Calculated properties

bare CoSi2(111), ending in a Si-Co-Si trilayer, F atom (bonded to Mo; 3.7 Å above the adsorbate-free surface's top heavy atom; one of 2 alike) of intact adsorbed MoF6, coverage 0.91 per nm² by PBEsol ΔSCF on r2SCAN+rVV10 geometries (remark: its lab check passed, but had no case like this; partly dissociated, with a bond stretched by over 18%; at best metastable, as a reacted form is lower) => F 1s core-level binding energy (CLBE, Fermi-level reference, aligned to one measured peak) 683.76 eV
SiO2 on polar GaN surfaces, added F atom (bonded to 1 Si at 1.68 Å and 1 Ga at 2.12 Å with an angle of 118°; 1.0 Å into the amorphous SiO2 from the interface at the Ga face (0001) of GaN) at an O vacancy with added F (charge +1; 1.0 Å into the amorphous SiO2 from the interface at the Ga face (0001) of GaN) in a stack by r2SCAN ΔSCF on HSE06 geometries (remark: atoms' shifts narrowly missed their lab check; one small model of the interface) => F 1s BE referenced to the GaN VBM (calibrated to a single experimental peak) 685.75 eV